In₂SeS (Cm, monoclinic), under uniaxial strain of -2% in the [010] direction by r²SCAN+D3(BJ) -> lattice constant a 11.61 Å, lattice constant b 3.944 Å, density 5.573 g/cm³, mean distance to the nearest neighbour 2.589 Å, shortest distance from Se to its first shell of neighbours 2.663 Å, longest distance from Se to its first shell of neighbours 2.672 Å